First-principles data

We ran DFT-r2SCAN on Sc2V2O7 (C2/m) and found that its total magnetic moment per atom is 0.18 μB per atom.

We ran PBEsol+SOC on cubic manganese fluoride MnF$_3$ (Pm$\bar{3}$m, #221) and found that its total magnetic moment per atom is 1.00 μB per atom.

When tetragonal FePt$_2$Ni intermetallic (P4/mmm, #123) (uniaxial strain ∥ [001]: -1.5%) is calculated with r2SCAN+rVV10, the total magnetic moment per atom is 1.29 μB per atom.

We ran PBEsol+SOC on tetragonal Ti$_3$FeRh$_2$ intermetallic (P4/mmm, #123) (at the lattice parameters of Zr$_3$FeRh$_2$) and found that its total magnetic moment per atom is 0.14 μB per atom.